Q: What does PBEsol give for BaLu2Ag3 (space group P4/mmm)?
A: The bulk modulus is 58 GPa.

Task: estimate the r2SCAN result for Ag2Al (space group Cm).
Answer: density of states within about 0.2 eV of the Fermi level 0.268 states/eV per atom

Task: estimate the r²SCAN+D3(BJ)-ATM+SOC result for Ti3NbC3N (space group Amm2).
Answer: formation energy -1.2 eV per atom

Task: estimate the rVV10 result for PtCl3I (space group C2/m) (-1.2% biaxial strain in the (001) plane).
Answer: calculated band gap 0.5 eV

Task: estimate the HSE06 result for TiNiSi4 (space group R-3m) (+0.75% uniaxial strain along [11-20]).
Answer: volume 15 Å³ per atom

Q: What does WC give for TaNbAs4 (space group Cm) (+3% uniaxial strain along [001])?
A: The calculated band gap is 0.0 eV.

Task: estimate the SevenNet-l3i5 (machine-learned potential) result for W3Pt6CoCu2 (space group Cmmm).
Answer: bulk modulus 238 GPa

Task: estimate the PET-OMat-S (machine-learned potential) result for InAl4N2As3 (space group R3m).
Answer: bulk modulus 82 GPa

Task: estimate the optB88-vdW result for rhombohedral BaTiO3.
Answer: calculated band gap 2.4 eV
Measurements on BaTiO3 (perovskite, P4mm) find a band gap of 3.3 eV (approximate).

Task: estimate the MACE-MPA-0 (machine-learned potential) result for Ti2FeIr2CuGa2 (space group P-4m2).
Answer: bulk modulus 185 GPa

Q: What does SCAN give for Hf2MoNi (space group P4/mmm)?
A: The volume is 17 Å³ per atom.

Q: What does r2SCAN give for Cs2MoO2S2 (space group C2/c) (-1.2% biaxial strain in the (001) plane) (remark: without LO-TO splitting)?
A: The highest zone-center phonon frequency is 885 cm⁻¹.

Task: estimate the rVV10 result for HfMoS2Te2 (space group P-6m2).
Answer: elastic constant C44 8.82 GPa and Poisson's ratio (Hill average) 0.289

Q: What does PBEsol give for In4AsP3 (space group Pm-3m) (+1% uniaxial strain along [110])?
A: The volume is 21 Å³ per atom.

Task: estimate the LAK result for NbCo2Cu (space group Fm-3m) (remark: doubtful: a missing or small moment may come from starting with too little spin, or none).
Answer: formation energy 0.2 eV per atom

Q: What does HSE06 give for KTlCu2Br2Cl2 (space group C2)?
A: The hole mass (harmonic mean over directions) is 1.387 m_e and the highest zone-centre vibration of the computed cell is 385.3 cm⁻¹.